r²SCAN predicts that Y3IrAg in Fmmm has a computed band gap with spin-orbit coupling of 0.00 eV.